1. 3R-molybdenum disulfide (space group R3m), point defect Au_Mo: HSE06 hybrid DFT d_NN(Au–S) at q = -2 2.32 Å, Au off-site displacement, q = -2 0.62 Å